First-principles data

At the RPBE level, TiZr3HfN5 [Imm2, no. 44] shows a formation energy from the elements of -1.74 eV/atom.

At the PET-MAD-S 1.6 (machine-learned potential) level, RhCu3 [Pm-3m, no. 221] shows a formation energy from the elements of 0.03 eV/atom.